Computed values

With SevenNet-0 (machine-learned potential), we obtain for HfZr$_{3}$SnO$_{10}$ (space group R3m, no. 160) a volume per atom of 11.3 Å3/atom.
Calculations on C$_{12}$H$_{28}$NiP$_{2}$Se$_{4}$ (space group P2$_{1}$/c, no. 14) (P = 4.5 GPa) with DD-RSH-CAM yield a computed electronic band gap of 5.23 eV.
With PBEsol+DMFT, we obtain for LaCoO3 (space group Imma) a maximum long-time d-shell magnetic moment in the paramagnetic phase of 1.733 μB and a largest instantaneous d-shell magnetic moment of 2.093 μB.
Calculations on AlHf2NbO8 (space group I-4m2) (-0.8% biaxial strain in the (001) plane) with HSE06+BSE yield a reflectance at 589 nm of 13.74 % and a real refractive index (589 nm) of 2.178.